We ran r2SCAN+rVV10 on rhombohedral Rb₄HgCl₆ (R3̄c) and found that its field gradient Vzz (Hg) is -0.071 ×10²¹ V/m², its field gradient's asymmetry (Hg) is 0.00, its quadrupole coupling size (Hg) is 0.663 MHz and its highest NQR line (Hg) is 0.331 MHz.

When YCr2O6 (P-31m) is calculated with HSE, the calculated band gap is 1.0 eV.